First-principles data

F at the Σ = 9 (114)[1-10] symmetric tilt grain boundary in bcc Mo (interstitial site, solute coverage 2.37 atoms/nm²) was studied in LAK + Landauer transport (remark: the same calculation in r2SCAN missed its lab check on pure metals' clean boundaries), where its impurity-induced excess boundary resistance (resistance × area) equals 0.115 fΩ m², its AR equals 1.07 fΩ m², its average electron reflection coefficient equals 55.9 % and its areal Landauer conductance equals 0.5221 ×10¹⁵ S/m². Within PBEsol + Landauer transport, Co at the Σ11 (113)[1-10] symmetric tilt grain boundary in fcc Rh (substituting for Rh, 2.78 solute atoms per nm²) (remark: the same calculation in r2SCAN missed its lab check on pure metals' clean boundaries; what a magnetic solute adds depends strongly on the functional; may not be converged) is found to have an impurity-induced excess boundary resistance (resistance × area) of 0.050 fΩ m², an AR of 0.252 fΩ m², an average electron reflection coefficient of 37.1 % and an areal Landauer conductance of 1.475 ×10¹⁵ S/m². Ni substituting for Co at the Σ11 (113)[1-10] symmetric tilt grain boundary in fluorite CoSi2 (1.07 solute atoms per nm²) was studied in PBEsol + Landauer transport (remark: the same calculation in r2SCAN missed its lab check on pure metals' clean boundaries; the solute hardly binds there; the solute's site lies off the boundary plane; may not be converged), where its impurity-induced excess boundary resistance (resistance × area) equals 0.080 fΩ m², its AR equals 1.95 fΩ m², its average electron reflection coefficient equals 61.2 % and its areal Landauer conductance equals 0.3144 ×10¹⁵ S/m². an interstitial N solute at the symmetric Σ5 (310) grain boundary with tilt axis [001] in CsCl-structure NiAl (1.29 at/nm² of solute) was studied in r2SCAN + Landauer transport (remark: this method missed its lab check on pure metals' clean boundaries), where its impurity-induced excess boundary resistance (resistance × area) equals 0.147 fΩ m², its AR equals 0.721 fΩ m², its average electron reflection coefficient equals 41.9 % and its areal Landauer conductance equals 0.5813 ×10¹⁵ S/m². the N impurity in the Σ = 7 (0001) twist grain boundary of hcp ruthenium (interstitial site, solute coverage 2.26 atoms/nm²) was studied in r2SCAN + Landauer transport (remark: this method missed its lab check on pure metals' clean boundaries; the solute changed the boundary's structure; may not be converged), where its impurity-induced excess boundary resistance (resistance × area) equals -0.042 fΩ m², its AR equals 0.586 fΩ m², its average electron reflection coefficient equals 49.7 % and its areal Landauer conductance equals 0.8485 ×10¹⁵ S/m². Within PBEsol + Landauer transport, the (101) twin boundary in MnP-type NiSi with interstitial nitrogen (1.98 at/nm² of solute) (remark: the same calculation in r2SCAN missed its lab check on pure metals' clean boundaries; a lower structure may exist; may not be converged) is found to have an impurity-induced excess boundary resistance (resistance × area) of 1.04 fΩ m², an AR of 2.64 fΩ m², an average electron reflection coefficient of 62.6 % and an areal Landauer conductance of 0.2368 ×10¹⁵ S/m². Within r2SCAN + Landauer transport, asymmetric CSL boundary of fcc Cu with an N interstitial, Σ75, 52.2°, (3 -4 0)/(2 -11 10) (site at rank 1 of 90 in descending stability according to a machine-learned interatomic potential, solute atoms per area 1.04 nm⁻²) (remark: this method missed its lab check on pure metals' clean boundaries) is found to have an impurity-induced excess boundary resistance (resistance × area) of 0.106 fΩ m², an AR of 0.301 fΩ m², an average electron reflection coefficient of 26.0 % and an areal Landauer conductance of 0.8638 ×10¹⁵ S/m². Within LAK + Landauer transport, Si substituting for Al at the Σ7 (321)[-111] symmetric tilt grain boundary in CsCl-type RuAl (3.0 solute atoms per nm²) (remark: the same calculation in r2SCAN missed its lab check on pure metals' clean boundaries; may not be converged) is found to have an impurity-induced excess boundary resistance (resistance × area) of -0.070 fΩ m², an AR of 1.11 fΩ m², an average electron reflection coefficient of 60.2 % and an areal Landauer conductance of 0.5434 ×10¹⁵ S/m². B at the Σ3 (111)[1-10] symmetric tilt grain boundary (coherent twin) in fcc Ir (interstitial, 1.3 solute atoms per nm²) was studied in r2SCAN + Landauer transport (remark: this method missed its lab check on pure metals' clean boundaries; the solute hardly binds there; the solute's site lies off the boundary plane; may not be converged), where its impurity-induced excess boundary resistance (resistance × area) equals 0.0289 fΩ m², its AR equals 0.127 fΩ m², its average electron reflection coefficient equals 19.4 % and its areal Landauer conductance equals 1.526 ×10¹⁵ S/m². Within PBEsol + Landauer transport, Ti substituting for Cu at the (211) twin boundary in θ-CuAl2 (2.71 solute atoms per nm²) (remark: the same calculation in r2SCAN missed its lab check on pure metals' clean boundaries; may include another fault beside the boundary; a lower, rearranged form isn't counted; the solute changed the boundary's structure; may not be converged) is found to have an impurity-induced excess boundary resistance (resistance × area) of 0.244 fΩ m², an AR of 1.11 fΩ m², an average electron reflection coefficient of 52.3 % and an areal Landauer conductance of 0.4708 ×10¹⁵ S/m².